First-principles data

## amorphous Ga-Zn oxide (Ga:Zn = 2:1), O atom (bonded to 1 Ga and 3 Zn; 3.76 Å from the defect) at interstitial H (charge -1; as H on metal; nearest metals Ga at 1.5 Å, Ga at 3.3 Å, Zn at 3.3 Å, Ga at 3.3 Å and Ga at 3.4 Å)
DFT-r2SCAN results
remark: not checked against measurements; a learned potential made the glass; usually not the lowest form at this charge; includes a lasting rearrangement of the glass; without the cell's charged background, about 0.2 eV higher per unit of positive charge; with the core hole its sign may differ
O 1s XPS binding energy shift (initial-state approximation) referenced to the mean of all O sites in the defect-free film: 0.03 eV
O 1s binding energy shift without final-state effects, relative to the same atom in the absence of the defect: 0.20 eV

## amorphous In-Ga oxide (In:Ga = 1:1), O atom (bonded to 2 In and 1 Ga; 2.86 Å from the defect) at an O vacancy (charge +2; the missing O was bonded to 3 In; nearest metals In at 2.7 Å, In at 2.7 Å, Ga at 2.8 Å, In at 2.9 Å and In at 3.2 Å)
DFT-r2SCAN results
remark: not checked against measurements; a learned potential made the glass; without the cell's charged background, about 0.2 eV higher per unit of positive charge; with the core hole its sign may differ
O 1s XPS binding energy shift (initial-state approximation) referenced to the mean of all O sites in the defect-free film: 0.24 eV
O 1s binding energy shift without final-state effects, relative to the same atom in the absence of the defect: 0.03 eV

## a-InZnO (In:Zn = 5:1), O atom (bonded to 3 In; 3.80 Å from the defect) at interstitial H (charge +1; as a hydroxyl; nearest metals In at 2.6 Å, In at 2.7 Å, In at 2.8 Å, In at 2.9 Å and In at 3.0 Å)
DFT-r2SCAN results
remark: not checked against measurements; a learned potential made the glass; without the cell's charged background, about 0.2 eV higher per unit of positive charge; with the core hole its sign may differ
O 1s XPS binding energy shift (initial-state approximation) referenced to the mean of all O sites in the defect-free film: -0.13 eV
O 1s binding energy shift without final-state effects, relative to the same atom in the absence of the defect: 0.10 eV

## amorphous In-Ga-Zn oxide (In:Ga:Zn = 5:1:6), O atom (bonded to 3 In; 3.27 Å from the defect) at interstitial H (charge +1; as a hydroxyl; nearest metals Zn at 2.4 Å, Zn at 2.4 Å, In at 2.6 Å, Ga at 2.7 Å and In at 2.9 Å)
DFT-r2SCAN results
remark: not checked against measurements; a learned potential made the glass; without the cell's charged background, about 0.2 eV higher per unit of positive charge; with the core hole its sign may differ
O 1s XPS binding energy shift (initial-state approximation) referenced to the mean of all O sites in the defect-free film: -0.35 eV
O 1s binding energy shift without final-state effects, relative to the same atom in the absence of the defect: 0.18 eV

## amorphous InGaZnO4 (cooled at 270 K/ps), O atom (bonded to 1 In, 1 Ga and 1 Zn; 3.08 Å from the defect) at interstitial H (charge +1; as a hydroxyl; nearest metals Zn at 2.3 Å, Zn at 2.5 Å, Ga at 2.7 Å, Ga at 3.0 Å and In at 3.0 Å)
DFT-r2SCAN results
remark: not checked against measurements; a learned potential made the glass; without the cell's charged background, about 0.2 eV higher per unit of positive charge; with the core hole its sign may differ
O 1s XPS binding energy shift (initial-state approximation) referenced to the mean of all O sites in the defect-free film: -0.26 eV
O 1s binding energy shift without final-state effects, relative to the same atom in the absence of the defect: -0.02 eV

## a-InZnO (In:Zn = 2:1), O atom (bonded to 4 In; 3.10 Å from the defect) at an O vacancy (charge +2; the missing O was bonded to 2 In and 2 Zn; nearest metals Zn at 2.0 Å, In at 2.2 Å, Zn at 2.3 Å, In at 2.4 Å and In at 3.6 Å)
DFT-r2SCAN results
remark: not checked against measurements; a learned potential made the glass; includes a lasting rearrangement of the glass; without the cell's charged background, about 0.2 eV higher per unit of positive charge; with the core hole its sign may differ
O 1s XPS binding energy shift (initial-state approximation) referenced to the mean of all O sites in the defect-free film: -0.34 eV
O 1s binding energy shift without final-state effects, relative to the same atom in the absence of the defect: -0.11 eV

## a-InZnO (In:Zn = 1:3), O atom (bonded to 1 In and 3 Zn; 3.22 Å from the defect) at an O vacancy holding one H (charge -1; as H on metal; the missing O was bonded to 1 In and 3 Zn; nearest metals In at 1.7 Å, Zn at 1.9 Å, Zn at 2.0 Å, Zn at 2.2 Å and Zn at 3.1 Å)
DFT-r2SCAN results
remark: not checked against measurements; a learned potential made the glass; it may ionize in a larger cell; metals trap two of the electrons, and in HSE06 such forms are almost never as stable as charge +1; without the cell's charged background, about 0.2 eV higher per unit of positive charge; with the core hole its sign may differ
O 1s XPS binding energy shift (initial-state approximation) referenced to the mean of all O sites in the defect-free film: -0.07 eV
O 1s binding energy shift without final-state effects, relative to the same atom in the absence of the defect: -0.02 eV

## non-crystalline In–Ga–Zn oxide with [In]:[Ga]:[Zn] = 1:4:1, O atom (bonded to 2 In, 1 Ga and 1 Zn; 3.21 Å from the defect) at an O vacancy holding one H (charge +1; as H on metal; the missing O was bonded to 2 Ga and 1 Zn; nearest metals Zn at 1.6 Å, Ga at 1.7 Å, Ga at 3.1 Å, Ga at 3.1 Å and Ga at 3.3 Å)
DFT-r2SCAN results
remark: not checked against measurements; a learned potential made the glass; without the cell's charged background, about 0.2 eV higher per unit of positive charge; with the core hole its sign may differ
O 1s XPS binding energy shift (initial-state approximation) referenced to the mean of all O sites in the defect-free film: 0.18 eV
O 1s binding energy shift without final-state effects, relative to the same atom in the absence of the defect: 0.07 eV

## a-InGaO (In:Ga = 1:5), O atom (bonded to 1 In and 2 Ga; 3.02 Å from the defect) at an O vacancy holding one H (charge -1; as H on metal; the missing O was bonded to 1 In and 2 Ga; nearest metals Ga at 1.4 Å, Ga at 1.6 Å, In at 2.4 Å, Ga at 2.9 Å and Ga at 3.4 Å)
DFT-r2SCAN results
remark: not checked against measurements; a learned potential made the glass; metals trap two of the electrons, and in HSE06 such forms are almost never as stable as charge +1; without the cell's charged background, about 0.2 eV higher per unit of positive charge; with the core hole its sign may differ
O 1s XPS binding energy shift (initial-state approximation) referenced to the mean of all O sites in the defect-free film: -0.22 eV
O 1s binding energy shift without final-state effects, relative to the same atom in the absence of the defect: -0.20 eV

## a-GaZnO (Ga:Zn = 1:1), O atom (bonded to 2 Ga and 2 Zn; to 2 Ga and 1 Zn without the defect; 2.53 Å from the defect) at an O vacancy (charge 0; the missing O was bonded to 2 Ga and 1 Zn; nearest metals Ga at 1.2 Å, Ga at 1.6 Å, Zn at 2.1 Å, Zn at 2.8 Å and Ga at 3.2 Å)
DFT-r2SCAN results
remark: not checked against measurements; a learned potential made the glass; with the core hole its sign may differ
O 1s XPS binding energy shift (initial-state approximation) referenced to the mean of all O sites in the defect-free film: 0.32 eV
O 1s binding energy shift without final-state effects, relative to the same atom in the absence of the defect: 0.09 eV

## a-InGaO (In:Ga = 1:2), O atom (bonded to 1 In and 2 Ga; to 2 In and 2 Ga without the defect; 2.40 Å from the defect) at interstitial H (charge -1; as H on metal; nearest metals In at 1.7 Å, In at 2.3 Å, Ga at 3.0 Å, In at 3.1 Å and Ga at 3.1 Å)
DFT-r2SCAN results
remark: not checked against measurements; a learned potential made the glass; usually not the lowest form at this charge; without the cell's charged background, about 0.2 eV higher per unit of positive charge; with the core hole its sign may differ
O 1s XPS binding energy shift (initial-state approximation) referenced to the mean of all O sites in the defect-free film: 0.14 eV
O 1s binding energy shift without final-state effects, relative to the same atom in the absence of the defect: 0.18 eV

## a-InGaO (In:Ga = 3:1), O atom (bonded to 3 In and 1 Ga; 3.58 Å from the defect) at an O vacancy (charge +2; the missing O was bonded to 4 In; nearest metals In at 2.1 Å, In at 2.2 Å, In at 2.4 Å, In at 2.6 Å and In at 3.5 Å)
DFT-r2SCAN results
remark: not checked against measurements; a learned potential made the glass; the structure isn't a minimum in HSE06; without the cell's charged background, about 0.2 eV higher per unit of positive charge; with the core hole its sign may differ
O 1s XPS binding energy shift (initial-state approximation) referenced to the mean of all O sites in the defect-free film: 0.36 eV
O 1s binding energy shift without final-state effects, relative to the same atom in the absence of the defect: 0.13 eV

## amorphous In-Ga-Zn oxide (In:Ga:Zn = 2:3:1), O atom (bonded to 2 Ga and 1 Zn; to 3 Ga and 1 Zn without the defect; 2.84 Å from the defect) at interstitial H (charge -1; as a hydroxyl; nearest metals Ga at 2.3 Å, Zn at 2.5 Å, Zn at 2.8 Å, Ga at 2.9 Å and In at 2.9 Å)
DFT-r2SCAN results
remark: not checked against measurements; a learned potential made the glass; it may ionize in a larger cell; metals trap two of the electrons, and in HSE06 such forms are almost never as stable as charge +1; without the cell's charged background, about 0.2 eV higher per unit of positive charge; with the core hole its sign may differ
O 1s XPS binding energy shift (initial-state approximation) referenced to the mean of all O sites in the defect-free film: 0.36 eV
O 1s binding energy shift without final-state effects, relative to the same atom in the absence of the defect: -0.34 eV

## non-crystalline In–Ga–Zn oxide with [In]:[Ga]:[Zn] = 3:1:1, O atom (bonded to 2 In and 1 Ga; 3.14 Å from the defect) at an O vacancy (charge 0; the missing O was bonded to 3 In; nearest metals In at 1.7 Å, In at 1.9 Å, In at 2.0 Å, In at 3.6 Å and Zn at 3.7 Å)
DFT-r2SCAN results
remark: not checked against measurements; a learned potential made the glass; with the core hole its sign may differ
O 1s XPS binding energy shift (initial-state approximation) referenced to the mean of all O sites in the defect-free film: -0.05 eV
O 1s binding energy shift without final-state effects, relative to the same atom in the absence of the defect: -0.01 eV

## am-In2O3, O atom (bonded to 4 In; to 3 In without the defect; 2.40 Å from the defect) at an O vacancy (charge +2; the missing O was bonded to 3 In; nearest metals In at 2.0 Å, In at 2.1 Å, In at 2.2 Å, In at 3.4 Å and In at 3.6 Å)
DFT-r2SCAN results
remark: not checked against measurements; a learned potential made the glass; without the cell's charged background, about 0.2 eV higher per unit of positive charge; with the core hole its sign may differ
O 1s XPS binding energy shift (initial-state approximation) referenced to the mean of all O sites in the defect-free film: 0.17 eV
O 1s binding energy shift without final-state effects, relative to the same atom in the absence of the defect: 0.40 eV

## non-crystalline In–Ga–Zn oxide with [In]:[Ga]:[Zn] = 3:2:1, O atom (bonded to 2 In and 2 Ga; 2.74 Å from the defect) at interstitial H (charge +1; as a hydroxyl; nearest metals Ga at 2.4 Å, Ga at 2.6 Å, Ga at 2.6 Å, In at 2.6 Å and In at 2.9 Å)
DFT-r2SCAN results
remark: not checked against measurements; a learned potential made the glass; without the cell's charged background, about 0.2 eV higher per unit of positive charge; with the core hole its sign may differ
O 1s XPS binding energy shift (initial-state approximation) referenced to the mean of all O sites in the defect-free film: 0.59 eV
O 1s binding energy shift without final-state effects, relative to the same atom in the absence of the defect: 0.20 eV